Compound & Symmetry & Case & Functional & Remark & Result \\
\hline
NiSc6Te2 & P-62m, No. 189 & - & revPBE & - & near-Fermi-level density of states (DOS, window half-width ≈ 0.2 eV) 1.253 states/eV per atom \\
Bi2BrI & Cm, No. 8 & - & PBE+D3(BJ) & - & ΔHf -0.56 eV/atom \\
Al4As3P & Pmm2, No. 25 & -2.4% biaxial strain parallel to (001) & GFN1-xTB (tight binding) & - & atomic volume 21.1 Å³/atom \\
Nd2NiSi3 & P-6m2 & - & PET-OMat-S (machine-learned potential) & - & atomic volume 20.0 Å³/atom \\
Al5In3Sb8 & P3m1, No. 156 & - & PBEsol & - & calculated Eg (direct) 0.294 eV \\
AsGaIn3N3 & P3m1, No. 156 & +2% biaxial strain parallel to (11-20) & SevenNet-0 (machine-learned potential) & doubtful: it relaxed to a cell whose proportions differ from the given one's by over 8% & frequency of the lowest Γ-point optical mode (negative values denote imaginary frequencies) 30.81 cm-1 \\
In2Ga2SSe3 & P3m1 & +2% biaxial strain in the (0001) plane, other dimensions held & HSE06@PBE & - & calculated Eg (direct) 0.975 eV \\
In5P4As & I-4 & - & GFN1-xTB (tight binding) & - & atomic volume 26.9 Å³/atom \\